r2SCAN + transition-state theory predicts that interstitial hydrogen in amorphous indium gallium zinc oxide (In:Ga:Zn = 1:4:1) (174-atom cell, configuration 3) (remark: a learned potential made the glass; the activation energy is too high, to judge by measurements) has a log10 of the defect's diffusivity in cm²/s (charge +1, at 100 °C) of -19.6, a log10 of the defect's diffusivity in cm²/s (charge +1, at 200 °C) of -15.8, a log10 of the defect's diffusivity in cm²/s (charge +1, at 300 °C) of -13.4 and a log10 of the defect's diffusivity in cm²/s (charge +1, at 400 °C) of -11.6.
HSE06 + transition-state theory with r2SCAN prefactors predicts that an O vacancy in amorphous Ga-Zn oxide (Ga:Zn = 1:1) (162-atom sample no. 3) (remark: a learned potential made the glass; not checked against measurements) has a log10 of the defect's diffusivity in cm²/s (charge +2, at 100 °C) of -21.3, a log10 of the defect's diffusivity in cm²/s (charge +2, at 200 °C) of -16.7, a log10 of the defect's diffusivity in cm²/s (charge +2, at 300 °C) of -13.8 and a log10 of the defect's diffusivity in cm²/s (charge +2, at 400 °C) of -11.7.
HISS + transition-state theory with r2SCAN prefactors gives interstitial hydrogen in amorphous indium gallium oxide (In:Ga = 1:2) (180-atom cell, configuration 5) (remark: a learned potential made the glass; the activation energy is too high, to judge by measurements) a log10 of the defect's diffusivity in cm²/s (at 100 °C, Fermi level at the conduction band minimum, with trapping at charge -1) of -19.6, a log10 of the defect's diffusivity in cm²/s (at 200 °C, Fermi level at the conduction band minimum, with trapping at charge -1) of -15.7, a log10 of the defect's diffusivity in cm²/s (at 300 °C, Fermi level at the conduction band minimum, with trapping at charge -1) of -13.2 and a log10 of the defect's diffusivity in cm²/s (at 400 °C, Fermi level at the conduction band minimum, with trapping at charge -1) of -11.3.
HISS + transition-state theory with r2SCAN prefactors gives an O vacancy in amorphous InGaZnO4 (cooled at 270 K/ps) (168-atom sample no. 4) (remark: a learned potential made the glass; not checked against measurements; corrected for the glass's own relaxation) a log10 of the defect's diffusivity in cm²/s (charge +2, at 100 °C) of -26.3, a log10 of the defect's diffusivity in cm²/s (charge +2, at 200 °C) of -20.9, a log10 of the defect's diffusivity in cm²/s (charge +2, at 300 °C) of -17.4 and a log10 of the defect's diffusivity in cm²/s (charge +2, at 400 °C) of -15.0.
HSE06 + transition-state theory with r2SCAN prefactors gives interstitial hydrogen in amorphous gallium zinc oxide (Ga:Zn = 5:1) (174-atom cell, configuration 8) (remark: a learned potential made the glass; the activation energy is too high, to judge by measurements) a log10 of the defect's diffusivity in cm²/s (charge +1, at 100 °C) of -18.7, a log10 of the defect's diffusivity in cm²/s (charge +1, at 200 °C) of -14.9, a log10 of the defect's diffusivity in cm²/s (charge +1, at 300 °C) of -12.4 and a log10 of the defect's diffusivity in cm²/s (charge +1, at 400 °C) of -10.7.
r2SCAN + transition-state theory predicts that interstitial H in amorphous In-Ga oxide (In:Ga = 3:1) (180-atom sample no. 2) (remark: a learned potential made the glass; the activation energy is too high, to judge by measurements) has a log10 of the defect's diffusivity in cm²/s (charge +1, at 100 °C) of -19.1, a log10 of the defect's diffusivity in cm²/s (charge +1, at 200 °C) of -15.7, a log10 of the defect's diffusivity in cm²/s (charge +1, at 300 °C) of -13.5 and a log10 of the defect's diffusivity in cm²/s (charge +1, at 400 °C) of -12.0.
HSE06 (relaxed in HSE06) + transition-state theory with r2SCAN prefactors gives an O vacancy in amorphous In-Ga-Zn oxide (In:Ga:Zn = 2:1:3) (162-atom sample no. 2) (remark: a learned potential made the glass; not checked against measurements; the highest saddle's energy is only estimated; corrected for the glass's own relaxation) a log10 of the defect's diffusivity in cm²/s (charge +2, at 100 °C) of -12.0, a log10 of the defect's diffusivity in cm²/s (charge +2, at 200 °C) of -9.6, a log10 of the defect's diffusivity in cm²/s (charge +2, at 300 °C) of -8.0 and a log10 of the defect's diffusivity in cm²/s (charge +2, at 400 °C) of -6.9.
HISS + transition-state theory with r2SCAN prefactors gives missing oxygen atom in amorphous In-Ga-Zn oxide with In, Ga and Zn in the atomic ratio 1:3:6 (154-atom cell, configuration 4) (remark: a learned potential made the glass; not checked against measurements; corrected for the glass's own relaxation) a log10 of the defect's diffusivity in cm²/s (charge +2, at 100 °C) of -20.0, a log10 of the defect's diffusivity in cm²/s (charge +2, at 200 °C) of -15.8, a log10 of the defect's diffusivity in cm²/s (charge +2, at 300 °C) of -13.1 and a log10 of the defect's diffusivity in cm²/s (charge +2, at 400 °C) of -11.2.
HSE06 + transition-state theory with r2SCAN prefactors predicts that interstitial hydrogen in amorphous indium zinc oxide (In:Zn = 2:1) (168-atom cell, configuration 2) (remark: a learned potential made the glass; the activation energy is too high, to judge by measurements) has a log10 of the defect's diffusivity in cm²/s (charge +1, at 100 °C) of -19.0, a log10 of the defect's diffusivity in cm²/s (charge +1, at 200 °C) of -15.1, a log10 of the defect's diffusivity in cm²/s (charge +1, at 300 °C) of -12.6 and a log10 of the defect's diffusivity in cm²/s (charge +1, at 400 °C) of -10.8.
r2SCAN + transition-state theory gives interstitial hydrogen in amorphous gallium zinc oxide (Ga:Zn = 2:1) (168-atom cell, configuration 1) (remark: a learned potential made the glass; the activation energy is too high, to judge by measurements) a log10 of the defect's diffusivity in cm²/s (charge +1, at 100 °C) of -16.4, a log10 of the defect's diffusivity in cm²/s (charge +1, at 200 °C) of -13.2, a log10 of the defect's diffusivity in cm²/s (charge +1, at 300 °C) of -11.1 and a log10 of the defect's diffusivity in cm²/s (charge +1, at 400 °C) of -9.6.
DD-PBE0 + transition-state theory with r2SCAN prefactors predicts that interstitial H in amorphous In-Ga-Zn oxide (In:Ga:Zn = 2:1:2) (161-atom sample no. 5) (remark: a learned potential made the glass; the activation energy is too high, to judge by measurements) has a log10 of the defect's diffusivity in cm²/s (charge +1, at 100 °C) of -20.5, a log10 of the defect's diffusivity in cm²/s (charge +1, at 200 °C) of -16.5, a log10 of the defect's diffusivity in cm²/s (charge +1, at 300 °C) of -13.9 and a log10 of the defect's diffusivity in cm²/s (charge +1, at 400 °C) of -12.0.
HISS + transition-state theory with r2SCAN prefactors predicts that V_O in amorphous In-Ga-O (In:Ga = 1:1 at. ratio) (180-atom cell, configuration 5) (remark: a learned potential made the glass; not checked against measurements) has a log10 of the defect's diffusivity in cm²/s (at 100 °C, Fermi level at the conduction band minimum, with trapping at charge 0) of -19.8, a log10 of the defect's diffusivity in cm²/s (at 200 °C, Fermi level at the conduction band minimum, with trapping at charge 0) of -16.0, a log10 of the defect's diffusivity in cm²/s (at 300 °C, Fermi level at the conduction band minimum, with trapping at charge 0) of -13.6 and a log10 of the defect's diffusivity in cm²/s (at 400 °C, Fermi level at the conduction band minimum, with trapping at charge 0) of -11.9.
HSE06 + transition-state theory with r2SCAN prefactors gives interstitial hydrogen in amorphous indium gallium zinc oxide (In:Ga:Zn = 2:1:1) (171-atom cell, configuration 6) (remark: a learned potential made the glass; the activation energy is too high, to judge by measurements) a log10 of the defect's diffusivity in cm²/s (charge +1, at 100 °C) of -17.5, a log10 of the defect's diffusivity in cm²/s (charge +1, at 200 °C) of -14.1, a log10 of the defect's diffusivity in cm²/s (charge +1, at 300 °C) of -11.9 and a log10 of the defect's diffusivity in cm²/s (charge +1, at 400 °C) of -10.4.
HISS + transition-state theory with r2SCAN prefactors predicts that interstitial hydrogen in amorphous indium gallium zinc oxide (In:Ga:Zn = 5:1:3) (168-atom cell, configuration 4) (remark: a learned potential made the glass; the activation energy is too high, to judge by measurements) has a log10 of the defect's diffusivity in cm²/s (charge +1, at 100 °C) of -20.8, a log10 of the defect's diffusivity in cm²/s (charge +1, at 200 °C) of -16.8, a log10 of the defect's diffusivity in cm²/s (charge +1, at 300 °C) of -14.3 and a log10 of the defect's diffusivity in cm²/s (charge +1, at 400 °C) of -12.4.
DD-PBE0 + transition-state theory with r2SCAN prefactors gives V_O in amorphous In-Ga-O (In:Ga = 1:5 at. ratio) (180-atom cell, configuration 1) (remark: a learned potential made the glass; not checked against measurements) a log10 of the defect's diffusivity in cm²/s (at 100 °C, Fermi level at the conduction band minimum, with trapping at charge 0) of -34.9, a log10 of the defect's diffusivity in cm²/s (at 200 °C, Fermi level at the conduction band minimum, with trapping at charge 0) of -27.7, a log10 of the defect's diffusivity in cm²/s (at 300 °C, Fermi level at the conduction band minimum, with trapping at charge 0) of -23.1 and a log10 of the defect's diffusivity in cm²/s (at 400 °C, Fermi level at the conduction band minimum, with trapping at charge 0) of -19.8.
DD-PBE0 + transition-state theory with r2SCAN prefactors predicts that oxygen vacancy (V_O) in a-Ga2O3 (180-atom cell, configuration 8) (remark: a learned potential made the glass; not checked against measurements) has a log10 of the defect's diffusivity in cm²/s (at 100 °C, Fermi level at the conduction band minimum, with trapping at charge 0) of -54.9, a log10 of the defect's diffusivity in cm²/s (at 200 °C, Fermi level at the conduction band minimum, with trapping at charge 0) of -43.7, a log10 of the defect's diffusivity in cm²/s (at 300 °C, Fermi level at the conduction band minimum, with trapping at charge 0) of -36.4 and a log10 of the defect's diffusivity in cm²/s (at 400 °C, Fermi level at the conduction band minimum, with trapping at charge 0) of -31.3.
HSE06 (relaxed in HSE06) + transition-state theory with r2SCAN prefactors predicts that interstitial hydrogen in amorphous indium gallium zinc oxide (In:Ga:Zn = 2:2:1) (averaged across samples) (remark: a learned potential made the glass; the activation energy is too high, to judge by measurements) has a log10 of the defect's diffusivity in cm²/s (at 100 °C, Fermi level at the conduction band minimum, with trapping at charge -1) of -18.4, a log10 of the defect's diffusivity in cm²/s (at 200 °C, Fermi level at the conduction band minimum, with trapping at charge -1) of -14.8, a log10 of the defect's diffusivity in cm²/s (at 300 °C, Fermi level at the conduction band minimum, with trapping at charge -1) of -12.4 and a log10 of the defect's diffusivity in cm²/s (at 400 °C, Fermi level at the conduction band minimum, with trapping at charge -1) of -10.8.
HSE06 (relaxed in HSE06) + transition-state theory with r2SCAN prefactors predicts that V_O in amorphous In-Zn-O (In:Zn = 1:5 at. ratio) (150-atom cell, configuration 6) (remark: a learned potential made the glass; not checked against measurements) has a log10 of the defect's diffusivity in cm²/s (charge +2, at 100 °C) of -16.4, a log10 of the defect's diffusivity in cm²/s (charge +2, at 200 °C) of -13.3, a log10 of the defect's diffusivity in cm²/s (charge +2, at 300 °C) of -11.3 and a log10 of the defect's diffusivity in cm²/s (charge +2, at 400 °C) of -10.0.
HSE06 (relaxed in HSE06) + transition-state theory with r2SCAN prefactors predicts that interstitial hydrogen in amorphous indium gallium zinc oxide (In:Ga:Zn = 1:1:2) (162-atom cell, configuration 8) (remark: a learned potential made the glass; the activation energy is too high, to judge by measurements) has a log10 of the defect's diffusivity in cm²/s (at 100 °C, Fermi level at the conduction band minimum, with trapping at charge -1) of -16.2, a log10 of the defect's diffusivity in cm²/s (at 200 °C, Fermi level at the conduction band minimum, with trapping at charge -1) of -13.2, a log10 of the defect's diffusivity in cm²/s (at 300 °C, Fermi level at the conduction band minimum, with trapping at charge -1) of -11.3 and a log10 of the defect's diffusivity in cm²/s (at 400 °C, Fermi level at the conduction band minimum, with trapping at charge -1) of -9.9.
r2SCAN + transition-state theory gives missing oxygen atom in amorphous In-Ga-Zn oxide with In, Ga and Zn in the atomic ratio 4:2:3 (168-atom cell, configuration 4) (remark: a learned potential made the glass; not checked against measurements) a log10 of the defect's diffusivity in cm²/s (at 100 °C, Fermi level at the conduction band minimum, with trapping at charge 0) of -18.4, a log10 of the defect's diffusivity in cm²/s (at 200 °C, Fermi level at the conduction band minimum, with trapping at charge 0) of -14.9, a log10 of the defect's diffusivity in cm²/s (at 300 °C, Fermi level at the conduction band minimum, with trapping at charge 0) of -12.6 and a log10 of the defect's diffusivity in cm²/s (at 400 °C, Fermi level at the conduction band minimum, with trapping at charge 0) of -11.0.
HSE06 + transition-state theory with r2SCAN prefactors gives missing oxygen atom in amorphous In-Ga-Zn oxide with In, Ga and Zn in the atomic ratio 2:3:1 (174-atom cell, configuration 4) (remark: a learned potential made the glass; not checked against measurements; corrected for the glass's own relaxation) a log10 of the defect's diffusivity in cm²/s (charge +2, at 100 °C) of -17.1, a log10 of the defect's diffusivity in cm²/s (charge +2, at 200 °C) of -13.7, a log10 of the defect's diffusivity in cm²/s (charge +2, at 300 °C) of -11.4 and a log10 of the defect's diffusivity in cm²/s (charge +2, at 400 °C) of -9.8.
HSE06 + transition-state theory with r2SCAN prefactors predicts that oxygen vacancy (V_O) in a-In2O3 (averaged across samples) (remark: a learned potential made the glass; not checked against measurements) has a log10 of the defect's diffusivity in cm²/s (at 100 °C, Fermi level at the conduction band minimum, with trapping at charge 0) of -16.6, a log10 of the defect's diffusivity in cm²/s (at 200 °C, Fermi level at the conduction band minimum, with trapping at charge 0) of -13.4, a log10 of the defect's diffusivity in cm²/s (at 300 °C, Fermi level at the conduction band minimum, with trapping at charge 0) of -11.3 and a log10 of the defect's diffusivity in cm²/s (at 400 °C, Fermi level at the conduction band minimum, with trapping at charge 0) of -9.8.
HSE06 (relaxed in HSE06) + transition-state theory with r2SCAN prefactors gives an O vacancy in amorphous In-Ga-Zn oxide (In:Ga:Zn = 1:2:1) (171-atom sample no. 3) (remark: a learned potential made the glass; not checked against measurements; the highest saddle's energy is only estimated; corrected for the glass's own relaxation) a log10 of the defect's diffusivity in cm²/s (charge +2, at 100 °C) of -22.8, a log10 of the defect's diffusivity in cm²/s (charge +2, at 200 °C) of -18.4, a log10 of the defect's diffusivity in cm²/s (charge +2, at 300 °C) of -15.6 and a log10 of the defect's diffusivity in cm²/s (charge +2, at 400 °C) of -13.5.
r2SCAN + transition-state theory gives interstitial hydrogen in amorphous indium gallium zinc oxide (In:Ga:Zn = 3:2:1) (averaged across samples) (remark: a learned potential made the glass; the activation energy is too high, to judge by measurements) a log10 of the defect's diffusivity in cm²/s (charge +1, at 100 °C) of -16.8, a log10 of the defect's diffusivity in cm²/s (charge +1, at 200 °C) of -13.5, a log10 of the defect's diffusivity in cm²/s (charge +1, at 300 °C) of -11.4 and a log10 of the defect's diffusivity in cm²/s (charge +1, at 400 °C) of -10.0.